DFT results

formula  symmetry  experiment  method  result
YRh3O6  C2/m, #12  -  r²SCAN  density 6.61 g/cm³; energy above competing phases 62 meV/atom; cohesive energy 5.36 eV/atom
iron oxyhydroxide (FeO(OH))  P-1, #2  FeO(OH) (orthorhombic): density = 4.26 g/cm³ (298 K)  r2SCAN+U  density 4.17 g/cm³; energy above competing phases 70 meV/atom
Co4NiPt  C2, #5  -  r²SCAN  density 11.71 g/cm³; states at Fermi level 0.818 per eV per atom
LiSn2Te3  R-3m  -  r2SCAN+rVV10  density 5.85 g/cm³; energy above competing phases 47 meV/atom; cohesive energy 3.12 eV/atom; states at Fermi level 0.46 per eV per atom
GeTa52Se27  I4  -  r2SCAN+D4  density 9.70 g/cm³; states at Fermi level 0.60 per eV per atom
ordered Mg0.25Zn0.75S  P-43m, #215  -  r²SCAN  density 3.57 g/cm³; energy above competing phases 18 meV/atom; cohesive energy 3.37 eV/atom
Ag24Cd7O32  I23  -  r²SCAN  density 7.65 g/cm³; energy above competing phases 20 meV/atom; cohesive energy 3.04 eV/atom; states at Fermi level 0.37 per eV per atom
Lu15CuTi7WO40  P1, #1  -  r2SCANh  density 7.16 g/cm³